Simulation summary

Q: What does r2SCAN+rVV10 give for KTlGa₂Cl₈ (R3̄)?
A: The normalized first moment of the occupied Ga 4s projected density of states about the VBM is -7.39 eV, the 4p orbital population per Ga atom (occupied states) is 1.5, the 3p orbital population per Cl atom (occupied states) is 5.4 and the normalized first moment of the occupied Cl 3p projected density of states about the VBM is -1.15 eV.

Q: What does r2SCAN give for Fr₃Zn₂F₈ (R3̄m)?
A: The μ0M is 0.042 T and the spin polarisation at the Fermi level is -99 %.

Q: What does r2SCAN give for RbKLi₂S₂ (P4mm)?
A: The me* is 0.38 mₑ.

Task: estimate the r2SCAN+U result for FeV₂(PO₄)₃ (P1̄).
Answer: hole mass 20° off the c-axis 2.6 mₑ, hole effective mass along a direction 12° from [101̄] 5.8 mₑ and effective mass of holes at 5° to the ac-plane normal 20 mₑ

Q: What does r2SCAN+U+rVV10 give for MnHAsO₄·H₂O (P2₁)?
A: The me* is 0.48 mₑ.

Task: estimate the r2SCAN result for Sc₆Ru₅Ga (Immm).
Answer: reflectance at a wavelength of 450 nm 40 %, reflectance at a wavelength of 550 nm 45 %, reflectance at a wavelength of 633 nm 48 % and reflectance at a wavelength of 650 nm 49 %

Task: estimate the r2SCAN result for Ca₄Al₆WO₁₆ (I4̄3m).
Answer: EFG Vzz (Ca) 3.54 ×10²¹ V/m², asymmetry parameter of the electric field gradient at Ca 0.00, modulus of the calcium nuclear quadrupole coupling e²Qq/h 3.49 MHz, position of the highest-frequency peak in the calcium NQR spectrum 0.748 MHz, EFG Vzz (Al) 1.20 ×10²¹ V/m² and asymmetry parameter of the electric field gradient at Al 0.00

Q: What does r2SCAN give for Sc₂InP (R3̄m)?
A: The resistivity–mean free path product along the worst axis is 22.9 ×10⁻¹⁶ Ω m².

Q: What does r2SCAN give for Hf₄NiPt (I422) (remark: metallic, and in good metals electrons carry most of the heat)?
A: The K/G is 7.15, the P-wave velocity VP is 3.54 km s⁻¹, the transverse sound velocity is 1.22 km s⁻¹, the mean sound velocity vm is 1.38 km s⁻¹, the Debye temperature θD is 155 K and the minimum lattice contribution to the thermal conductivity is 0.47 W/m·K.

Q: What does r2SCAN give for yttrium monoselenide (P6₃/mmc)?
A: The formation energy is -2.01 eV per atom.

Q: What does r2SCAN+U give for CsTlNpF₆ (P312)?
A: The energy above hull (E_hull) is 52 meV atom⁻¹ and the density is 5.04 g/cm³.

Q: What does r2SCAN give for LaSiAs₃ (Pna2₁)?
A: The me* along a is 0.19 mₑ, the effective electron mass in the c direction is 0.82 mₑ and the effective electron mass in the b direction is 16 mₑ.

Q: What does r2SCAN give for TaNiB (P2₁/m)?
A: The real part of the dielectric constant at a wavelength of 633 nm is 10 and the imaginary permittivity ε″ at 633 nm is 27.

Task: estimate the r2SCAN result for iridium(IV) fluoride (P2₁2₁2₁).
Answer: 5d orbital population per Ir atom (occupied states) 6.5, normalized first moment of the occupied Ir 5d projected density of states about the VBM -3.21 eV, 2p orbital population per F atom (occupied states) 5.5 and normalized first moment of the occupied F 2p projected density of states about the VBM -4.75 eV

Q: What does r2SCAN give for Zr₆TiIn (P4/mmm)?
A: The formation energy is -0.10 eV per atom.

Q: What does r2SCAN give for GdY2Mg3HgAl2 (Amm2)?
A: The 5d orbital population per Hg atom (occupied states) is 9.9, the centroid of the occupied Hg 5d PDOS (EF = 0) is -7.81 eV, the 3p orbital population per Al atom (occupied states) is 2.9 and the centroid of the occupied Al 3p PDOS (EF = 0) is -1.48 eV.

Task: estimate the r2SCAN result for Rh₃Ir₄ (I4/mmm).
Answer: density of states at the Fermi energy including spin-orbit interaction 0.94 per eV per atom and E_coh (SOC) 5.93 eV per atom

Q: What does r2SCAN+U give for Ba2UCmO6 (Fm-3m)?
A: The density is 8.12 g/cm³ and the total moment μ_tot is 8 μB per formula unit.

Q: What does r2SCAN give for shannonite (dilead oxide carbonate)?
A: The 6s orbital population per Pb atom (occupied states) is 1.8, the normalized first moment of the occupied Pb 6s projected density of states about the VBM is -5.25 eV, the 6p orbital population per Pb atom (occupied states) is 1.0, the normalized first moment of the occupied Pb 6p projected density of states about the VBM is -2.38 eV, the 2p orbital population per C atom (occupied states) is 1.4 and the normalized first moment of the occupied C 2p projected density of states about the VBM is -6.23 eV.

Q: What does r2SCAN+rVV10 give for ZrICl₂ (Cmcm)?
A: The volume per atom is 31.5 Å³ per atom.

Task: estimate the r2SCAN+U result for TlBa₂Cr₂F₁₁ (I4/mmm).
Answer: max. atomic-sphere spin moment ms 2.38 μ_B

Q: What does r2SCAN+U give for UTiF₇ (P2₁)?
A: The m(U) is 1.70 μ_B and the m(Ti) is 0.69 μ_B.

Task: estimate the r2SCAN result for Ta₃Mo₁₃ (Amm2).
Answer: N(EF) 0.48 per eV per atom

Q: What does r2SCAN give for La₂AuIn₃ (Pmm2)?
A: The 5s orbital population per In atom (occupied states) is 1.1, the centroid of the occupied In 5s PDOS (EF = 0) is -5.90 eV, the 5p orbital population per In atom (occupied states) is 2.1 and the centroid of the occupied In 5p PDOS (EF = 0) is -2.27 eV.